With r2SCAN meta-GGA, we obtain for a (110) slab of Pd$_2$AuBi (Fm$\bar{3}$m) (9.3 Å slab) a mean distance to the nearest neighbour of 2.798 Å, a distance between the film's outermost nuclei of 7.543 Å and a shortest distance between two atoms of 2.774 Å.

With SG4, we obtain for the Bi$_{\mathrm{As}}$ defect (9-fold site) in CaRh$_6$As$_4$ (P$\bar{6}$m2) (substituted fraction x = 1/12) a density of states within about 0.4 eV of the Fermi level of 0.493 states/eV per atom.